compound & case & functional & remark & result \\
\hline
Mg-substituted InAlP$_{2}$ (P-4m2, 3.12% of In atoms replaced, dopant density 3.4×10²⁰ cm⁻³) & ordered alloy phase, periodic dopants in the neutral charge state, lattice vectors of the r2SCAN-relaxed undoped host & r2SCAN & not checked against measurements & spin-orbit correction to the Fermi level's depth below the valence band maximum of the undoped host with rigid bands at the same hole density 0.024 eV \\
Te-substituted InN (P63mc, N-site dopant fraction 2.78%, dopant density 8.9×10²⁰ cm⁻³) & neutral dopants on a regular lattice, r2SCAN cell of the dopant-free crystal & r2SCAN & not checked against measurements & difference in Fermi level depth in the conduction band (with SOC minus without, undoped host, rigid bands, equal electron count) -0.002 eV \\
3C-SiC (F-43m) with Se on 3.12% of the C sites (1.5×10²¹ cm⁻³) & periodic array of neutral dopants, at the undoped r2SCAN lattice & r2SCAN & not checked against measurements & difference in Fermi level depth in the conduction band (with SOC minus without, undoped host, rigid bands, equal electron count) 0.000 eV \\
InAs (F-43m) with Mn on 3.12% of the In sites (5.6×10²⁰ cm⁻³) & periodic array of neutral dopants, at the undoped r2SCAN+rVV10 lattice & r2SCAN & not checked against measurements & spin-orbit correction to the Fermi level's depth below the valence band maximum of the undoped host with rigid bands at the same hole density 0.095 eV \\
Te-doped AlSb (F-43m, 5.4×10²⁰ cm⁻³, 3.12% of Sb sites substituted) & periodic doping with neutral atoms, cell held at the pristine r2SCAN+rVV10 size and shape & r2SCAN & not checked against measurements & difference in Fermi level depth in the conduction band (with SOC minus without, undoped host, rigid bands, equal electron count) -0.002 eV \\
γ-InSe (R3m) with Cl on 3.12% of the Se sites (5.3×10²⁰ cm⁻³) & bulk layered crystal, periodic array of neutral dopants, site beside 3 In (in its layer's upper half, along z), at the undoped r2SCAN+rVV10 lattice & r2SCAN on r2SCAN+rVV10 geometries & not checked against measurements & difference in Fermi level depth in the conduction band (with SOC minus without, undoped host, rigid bands, equal electron count) -0.004 eV \\
Na-doped CdTe (F-43m, 2.3×10²⁰ cm⁻³, 1.56% of Cd sites substituted) & periodic doping with neutral atoms, cell held at the pristine r2SCAN+rVV10 size and shape & r2SCAN & not checked against measurements & spin-orbit correction to the Fermi level's depth below the valence band maximum of the undoped host with rigid bands at the same hole density 0.075 eV \\
GaSb (F-43m) with Si on 6.25% of the Sb sites (1.1×10²¹ cm⁻³) & periodic array of neutral dopants, at the undoped r2SCAN+rVV10 lattice & r2SCAN & not checked against measurements & spin-orbit correction to the Fermi level's depth below the valence band maximum of the undoped host with rigid bands at the same hole density 0.197 eV \\
In2O3 (Ia-3) with Ge on 1.56% of the In sites (4.8×10²⁰ cm⁻³) & periodic array of neutral dopants, site beside 6 O, at the undoped r2SCAN lattice, site symmetry -3 & r2SCAN & not checked against measurements; another form is close in energy, and other methods may prefer it & difference in Fermi level depth in the conduction band (with SOC minus without, undoped host, rigid bands, equal electron count) -0.001 eV \\
F-43m ZnSe with [Br_Se] = 1.4×10²¹ cm⁻³ (6.25% of Se sites) & neutral dopants on a regular lattice, r2SCAN cell of the dopant-free crystal & r2SCAN & not checked against measurements & difference in Fermi level depth in the conduction band (with SOC minus without, undoped host, rigid bands, equal electron count) 0.000 eV \\
CdTe (F-43m) with I on 3.12% of the Te sites (4.5×10²⁰ cm⁻³) & periodic array of neutral dopants, at the undoped r2SCAN+rVV10 lattice & r2SCAN & not checked against measurements & difference in Fermi level depth in the conduction band (with SOC minus without, undoped host, rigid bands, equal electron count) 0.006 eV \\